Computed values

[mBEEF] ordered Cd0.75Zn0.25Se (R3m), at 2 GPa: computed VBM–CBM gap = 1.36 eV
[GGA-PBEsol] Cu3S2 (R32): computed VBM–CBM gap = 0.00 eV
[HSE] PbK2Se2O8 (R-3m), -0.8% biaxial strain in the (11-20) plane: computed VBM–CBM gap = 5.28 eV
[HSE] Mn3Ir3CrV (P-6m2): computed VBM–CBM gap = 0.00 eV
[HSE] BiInO4 (P2/c), -1.5% biaxial strain in the (001) plane: computed VBM–CBM gap = 1.32 eV
[GGA-PBEsol] Sr3In2O5Se (P4/mmm), on the lattice of Ba3In2O5Se (remark: doubtful: the gap is so narrow that the bands may be crossed or inverted): computed VBM–CBM gap = 0.03 eV
[r²SCAN] Th2NAsO (P3m1), +0.5% biaxial strain in the (0001) plane: computed VBM–CBM gap = 1.22 eV
[r²SCAN] GeSi8C (R3m), +1.5% biaxial strain in the (10-10) plane, other dimensions held: computed VBM–CBM gap = 0.00 eV